Calculated properties

Crystal  Symmetry  Method  Result
Rh2EuP2  I4/mmm  r²SCAN  volume 16.0 Å³ per atom
MoWF6  P4/mmm  HSE06  formation energy -2.34 eV per atom